When the reaction MoOF4 → MoOF3* + F* at a full inhibitor layer of aniline (bound by aniline → C6H6N* + ½ H2; 2.6 per nm²), less one molecule per cell, on bare Mo(110) (1.54 nm² cell) is calculated with optB88-vdW//r²SCAN+rVV10 (remark: not checked against measurements; from a constrained structure, not a true saddle), the apparent activation energy relative to the separated reactants is -4.57 eV.

When fluorine substituting for oxygen in amorphous InGaZnO4 with a low density of 5.53 g/cm³ (charge -1, as a fluoride ion, with two electrons trapped near it, with F bonded to Ga at 1.95 Å, Zn at 2.06 Å, In at 2.65 Å) is calculated with r²SCAN (remark: a learned potential made the glass; in a larger cell the conduction band may take its electrons), the highest harmonic wavenumber of the defect with the host atoms frozen is 409 cm-1 and the Bader charge q_Bader of that F is -0.81 e.

We ran HSE06 on fluorine incorporated in place of oxygen in an amorphous oxide of In, Ga and Zn in the atomic ratio 2:3:1 (at an O site originally bonded to Ga at 1.86 Å, Ga at 2.06 Å, In at 2.20 Å, In at 2.23 Å) (remark: a learned potential made the glass; not checked against measurements; one site in one model) and found that its O vacancy filling energy relative to ½F2 (q = 0 empty, q = +1 filled, EF at the CBM, negative if exothermic) is -4.07 eV and its O vacancy filling energy relative to ½F2 (q = +2 empty, q = +1 filled, EF at the CBM, negative if exothermic) is -4.49 eV.

When the Σ3 (771)//(113) asymmetric [1-10] tilt grain boundary in cubic diamond Si is calculated with r²SCAN, the nearest-neighbour Si–Si distance is 2.30 Å.

We ran ωB97M-V//r²SCAN+rVV10 on the reaction O-H* + Ru(EtCp)2 → O-Ru(EtCp)* + EtCpH (Ru(EtCp)2 = bis(ethylcyclopentadienyl)ruthenium) at a full inhibitor layer of butanoic acid (bound by nPrCOOH + OH* → C4H7O2* + H2O; 0.7 per nm²) on SiOCH, modeled as methylated amorphous SiO2 with 2.8 Si-CH3 and 1.4 OH per nm² (1.45 nm² cell) (remark: not checked against measurements; one patch of a glass that a learned potential made; the slab may have a lower form) and found that its apparent activation energy relative to the separated reactants is 1.99 eV, its surface reaction barrier starting from the adsorbed state is 2.78 eV, its inhibitor-induced shift in transition-state energy (inhibited minus uninhibited surface, each at its best site) is 0.55 eV, its ΔEr for forming the adsorbed products from the non-interacting reactants is 1.17 eV and its reaction energy to the fully separated products, referenced to the separated reactants is 2.54 eV.

We ran PBEsol on rescaled r²SCAN geometries on a free-standing [110] NW (diameter 0.44 nm) of cubic Ta (elemental tantalum) (space group Im-3m, cubic) (4 atoms per repeat) (remark: run without spin, though it may be magnetic) and found that its density of states at the Fermi level is 1.19 states/(eV atom).

We ran rev-vdW-DF2 on Cl on Se's site in free-standing monolayer WSe2 (2H) under 2% biaxial tension (remark: depends on the cell's size; a carrier spreads over the cell; a lower bound, as the guest's own compounds aren't counted; not checked against measurements) and found that its formation energy at q = 0 under tungsten-rich conditions with Cl2 gas as the chlorine source is 0.30 eV and its formation energy at q = 0 under selenium-rich conditions with Cl2 gas as the chlorine source is 1.02 eV.

We ran r²SCAN on an O atom (bonded to 1 In and 3 Ga; to 1 In and 2 Ga without the defect; 3.47 Å from the defect) at interstitial H (charge -1; as a hydroxyl; nearest metals Zn at 2.5 Å, Ga at 2.5 Å, In at 2.7 Å, Ga at 2.8 Å and Ga at 2.8 Å) in amorphous multicomponent oxide with In, Ga and Zn cations in a mole ratio of 2:2:1 (remark: such values missed their lab check; a learned potential made the glass; metals trap two of the electrons, and in HSE06 such forms are almost never as stable as charge +1) and found that its ¹⁷O quadrupolar coupling constant C_Q is -2.24 MHz and its asymmetry parameter of the nuclear quadrupole interaction is 0.67.

We ran HSE06 (relaxed in HSE06) on chlorine incorporated in place of oxygen in an amorphous oxide of In, Ga and Zn in the atomic ratio 1:4:1 (at an O site originally bonded to Ga at 1.90 Å, Ga at 1.90 Å, Ga at 1.92 Å) (remark: a learned potential made the glass; not checked against measurements; one site in one model; may include the glass's own relaxation; includes a lasting rearrangement of the glass) and found that its (+/-) transition level below the conduction band is -0.20 eV.

When a free-standing (110) film of 6 cation layers cut from tetragonal (P42/nmc) Hf0.5Zr0.5O2 (indexed on a 3.6 × 3.6 × 5.2 Å cell, Hf and Zr in alternate planes, with 4 H2O taken up on each face per 26 Å² cell) is calculated with r²SCAN+rVV10 (remark: not checked against measurements), the mean metal–ligand bond distance ⟨d⟩ in metal layer 1 numbered from the surface and averaged over the two faces is 2.194 Å, the mean metal–ligand bond distance ⟨d⟩ in metal layer 2 numbered from the surface and averaged over the two faces is 2.129 Å and the mean metal–ligand bond distance ⟨d⟩ in metal layer 3 numbered from the surface and averaged over the two faces is 2.155 Å.

We ran r²SCAN+rVV10 on a single Cu adatom on Zn_1ML/Cu(100) (pseudomorphic) (remark: the added element's arrangement is assumed) and found that its shortest distance to an Zn atom at the transition state of the lowest-barrier hop is 2.33 Å, its Δz from the clean surface's topmost atom, at the saddle point of the hop with the lowest activation energy is 1.86 Å, its net atomic charge from Bader analysis at the saddle of the easiest hop is -0.11 e and its unsigned Hirshfeld spin moment of the adatom in the transition state for the easiest hop is 0.00 Bohr magnetons.

We ran HSE06-D3//r²SCAN+rVV10 on acetylacetone (enol) adsorbed on bare monoclinic HfO2(001) (coverage 0.95 per nm², intact) (remark: the surface is metastable, as it has a lower form; at best metastable, as a reacted form is lower in r2SCAN+rVV10; a bond of the surface opens) and found that its adsorption energy (negative if bound) is -2.95 eV.

We ran r²SCAN+rVV10 on H2O adsorbed on a full inhibitor layer of acetic acid (bound by AcOH → C2H3O2* + ½ H2; 7.6 per nm²) on clean Ru(0001) (1.57 nm² cell) (remark: this method missed its lab check on layers' densities and losses; includes a rearrangement of the surface) and found that its molecular ΔE_ads (negative for binding) is -0.72 eV.

When the gas-phase ion-pair formation e⁻ + PMe2(iPr) → PMe2⁻ + iPr⁺ + e⁻ is calculated with ωB97M-V//ωB97X-D3(BJ) (remark: not checked against measurements), the thermochemical threshold Eth(0 K) is 9.56 eV.

When the gas-phase dissociation InMe(Me-amd)⁻ → In(Me-amd) + CH3⁻ (Me-amd: N,N'-dimethylacetamidinato) is calculated with ωB97M-V//ωB97X-D3(BJ) (remark: not checked against measurements), the E_diss at 0 K is 2.10 eV.

We ran r²SCAN on a Zn atom (neighbours O at 1.94, 1.95 and 2.14 Å; H at 1.67 Å; nearest metal Ga at 3.02 Å; 1.67 Å from the defect) at an O vacancy holding one H (charge +1; as H on metal; the missing O was bonded to 1 In, 1 Ga and 2 Zn; nearest metals Ga at 1.8 Å, Zn at 1.9 Å, In at 2.4 Å, Zn at 2.6 Å and Ga at 3.6 Å) in amorphous In-Ga-Zn oxide (In:Ga:Zn = 1:3:2) (remark: such values missed their lab check; a learned potential made the glass) and found that its electric quadrupole interaction constant C_Q(⁶⁷Zn) is -17.9 MHz and its asymmetry parameter of the nuclear quadrupole interaction is 0.88.